Computed values

PET-OMat-S (machine-learned potential) gives Rb4CuPBr3 (space group P-6m2) a heat of formation of -1.19 eV/atom.
DFT-PBEsol gives Sr2CdWS6 (space group I4/m) a heat of formation of -1.03 eV/atom.
DFT-PBE predicts that RuSTe (space group Cm) (remark: doubtful: it includes the strain energy of another functional's geometry) has a heat of formation of -0.16 eV/atom.
DFT-r2SCAN predicts that Ba2PbTiO6 (space group P4mm) (remark: doubtful: it includes the strain energy of another functional's geometry) has a heat of formation of -2.67 eV/atom.